First-principles data

ordered CsPbBr2.75Cl0.25 (#6) | MS2 (remark: doubtful: it includes the strain energy of another functional's geometry) | E_form: -1.42 eV atom⁻¹
Sn2SiGe3 (Cm), (010) surface, 6.3 Å film, hydrogen-capped | DFT (PBE) (remark: doubtful: it includes the strain energy of another functional's geometry) | surface energy referenced to the bulk and molecular H2: 0.343 J/m2
strontium hydride chloride (#129) | DFT (PBE) | frequency of the highest optical mode at Γ in the computed cell: 938.8 cm⁻¹
HfZrO4 (P21/m), (010) surface, 5.4 Å film | PET-MAD-S 1.6 (machine-learned potential) | γ_surf: 1.93 J/m2
B2 RhAl, Mn_Al defect, 1 out of 16 | DFT (PBE) | electronic DOS in a window of about ±0.4 eV centered on the Fermi energy: 0.273 states/eV per atom | degree of spin polarisation around E_F: 4.78 % | total magnetization of the cell: 4.59 μ_B | largest on-site spin moment: 3.738 μ_B
Sb2SeTe2, neutral V_Sb defect (next to 6 Te) in a sheet, 35-atom supercell | DFT (LDA) (remark: doubtful) | WF: 5.55 eV
ordered In0.5Ga0.5Se (#160), 2D sheet, 4 layers thick | SCAN (remark: doubtful) | EA: 4.30 eV
Al2LuYO6 (#155) | DFT (PBE) (remark: doubtful) | conduction-band effective mass: 0.63 m_e